Calculations on the band of the C-C stretch of CH3 bonded to C (mixed with the C-C stretch of CH2 bonded to C and Si; one mode per cell) at the reacting site before the step O-H* + O-Si(nPr)Cl2* → (O)2Si(nPr)Cl* + HCl (earlier: Si(nPr)Cl3 binds at O-H and loses Cl as HCl) on SiO₂ (amorphous, surface OH: 4.1 nm⁻²) (1.5 nm² per periodic cell) with PBEsol (remark: such values missed their lab check in r2SCAN+rVV10; one small patch, and a learned potential made the glass) yield a harmonic wavenumber of 1034 cm-1.